PET-OMAD-S (machine-learned potential) gives the (11-20) facet of trigonal YLuO3 (No. 164) (d_slab = 3.6 Å) a surface energy of 1.11 J/m². GGA-PBE gives orthorhombic ordered Zr0.25Ti0.75O2 (No. 21) a volume of 12.4 Å³ per atom. SCAN predicts that a neutral H interstitial in tausonite (SrTiO3) (supercell of 40 atoms) has a net spin moment of the cell of 1 μB and a largest spin moment on one atom of 0.349 μB. GGA-PBE predicts that zinc-blende SiGe (F-43m) has a bulk modulus of 75 GPa.